Computed values

At the HSE06-D3(BJ) level, the band of the bend of OH bonded to Si (mixed with the rock of CH3 bonded to Si; Si-O stretch of OH bonded to Si; 2 modes per cell) at the reacting site after the step O-H* + SiMe3(NMe2) → O-SiMe3* + HNMe2 on hydroxylated α-cristobalite SiO2(101) (single silanols, 4.9 OH/nm²) (1.6 nm² cell) (remark: not checked against measurements; the product may have lower forms) shows a surface-normal component of the infrared intensity per cell of 200 km/mol.